First-principles data

1. ordered Sn$_{0.875}$Si$_{0.125}$ in No. 160: MS-PBEl D(E) averaged from about 0.2 eV below to about 0.2 eV above E$_F$ 0.058 states/eV per atom
2. Ca$_3$SnF$_2$ in No. 63: r2SCAN+D3(BJ) computed energy gap 1.30 eV
3. ordered BeSe$_{0.75}$S$_{0.25}$ in No. 107: rVV10 hole effective mass m$_h$* harmonically averaged over directions 0.504 mₑ, G$_{VRH}$ 21.33 GPa, Young's modulus (Voigt–Reuss–Hill average) 52.01 GPa, max. Γ phonon freq. (computed cell) 617.2 cm⁻¹, mixing energy relative to BeSe and BeS in the P4/nmm structure 3.496 meV/atom, Poisson's ratio (Voigt–Reuss–Hill average) 0.219
4. KTlCu$_4$Nb$_2$S$_8$ in No. 6: HSE06 volume 24.7 A^3/atom
5. TaWGe$_2$Si$_2$ in No. 65: r2SCAN ΔE$_f$ -0.15 eV/atom
6. KIBr$_2$ in No. 166: HSE06 average electron effective mass 0.78 mₑ
7. chalcopyrite AgAlS$_2$, +1% [001] uniaxial strain: PBEsol (remark: without LO-TO splitting) highest Γ-point phonon frequency 435 cm⁻¹
8. Ba$_2$Ag$_2$SeTeF$_2$ in No. 99, (100) plane strained biaxially by +3%: TASK computed energy gap 2.27 eV
9. Mg$_6$Se$_5$O in No. 157: BLYP ΔE$_f$ -1.67 eV/atom
10. In2Te5 in I4/m, -4.5% biaxial strain in the (001) plane: r2SCAN length of lattice vector a 7.883 Å, lattice constant c 7.529 Å, ρ 6.159 g/cc, mean NN distance 2.855 Å, minimum first-shell distance around In 2.828 Å, distance from In to its farthest first-shell neighbor 2.828 Å
11. ordered SnS$_{0.25}$Te$_{0.75}$ in No. 12: PET-OMat-S (machine-learned potential) lowest zone-center optical phonon frequency (negative if imaginary) -46.99 cm⁻¹
12. PbCdBr$_2$I$_2$ in No. 12, applied [010]–[001] shear of +3.38%: rVV10 (remark: without LO-TO splitting) highest Γ-point phonon frequency 129 cm⁻¹
13. Mo2Se3Te in P-6m2: PET-OMAD-S+D3(BJ) (machine-learned potential) bulk modulus K 71 GPa
14. TiGeO$_4$ in No. 119, (110) plane strained biaxially by -1.2%: r2SCAN total (electronic + ionic) dielectric constant 16.3
15. BaSn$_2$Te$_3$ in No. 164: r2SCAN (remark: without LO-TO splitting) highest Γ-point phonon frequency 132 cm⁻¹
16. NbMoNiAl in No. 216: r2SCAN (remark: without LO-TO splitting) highest Γ-point phonon frequency 299 cm⁻¹
17. CaZnAl in Imma: PBEsol ΔE$_f$ -0.31 eV/atom
18. Pb$_3$ZnSe$_2$Te$_2$ in No. 38: LDA (remark: doubtful: it includes the strain energy of another functional's geometry) ΔE$_f$ -0.34 eV/atom
19. Nb$_3$Mo$_2$Ru in No. 123, in the V$_3$Mo$_2$Ru lattice: LDA computed energy gap 0.00 eV
20. Hf3TiRh2 in P4mm: MS-B86bl D(E) averaged from about 0.2 eV below to about 0.2 eV above E$_F$ 0.667 states/eV per atom
21. GaAl$_2$P$_3$ in No. 44: PBEsol bulk modulus K 86 GPa
22. Ca$_2$AlSi$_3$ in No. 44: PBEsol room-temperature resistivity 37.4 micro-ohm cm
23. Ga4AlInAs2Sb4 in C2: PET-OMAD-S (machine-learned potential) G$_{VRH}$ 27.35 GPa, Young's modulus (Voigt–Reuss–Hill average) 69.72 GPa, max. Γ phonon freq. (computed cell) 324.8 cm⁻¹, mixing energy relative to Ga$_2$AlAsSb$_2$ and Ga$_2$InAsSb$_2$ in the Imm2 structure -0.098 meV/atom, Poisson's ratio (Voigt–Reuss–Hill average) 0.275, Vickers hardness H$_V$ from an empirical formula 4.130 GPa
24. Sn2SiGe2 in R3m, at 4 GPa: r2SCAN relative change in volume ΔV/V$_0$ -5.904 %
25. ZnAg in R-3m, on the lattice of AuAg: r2SCAN mean NN distance 2.900 Å, avg. NN distance at the Zn site (12 neighbors) 2.908 Å
26. LaYO3 in P21/m: HSE06 computed lowest direct bandgap 4.213 eV
27. Fr$_2$ZnF$_5$ in No. 123, +1% [110] uniaxial strain: HSE06 (remark: without LO-TO splitting) highest Γ-point phonon frequency 469 cm⁻¹
28. KBiHf$_2$O$_6$ in No. 99: PBEsol volume 14.1 A^3/atom
29. Ti$_3$Co$_2$In$_3$ in No. 189, in the Zr$_3$Co$_2$In$_3$ lattice: r2SCAN computed energy gap 0.00 eV
30. ZrGe$_2$C$_3$ in No. 44: LDA computed energy gap 0.81 eV
31. HfTaNi$_4$Si$_4$ in No. 65: optPBE-vdW computed energy gap 0.00 eV
32. Mg$_3$STe$_2$ in No. 44: PET-OMAD-S (machine-learned potential) (remark: without LO-TO splitting) highest Γ-point phonon frequency 326 cm⁻¹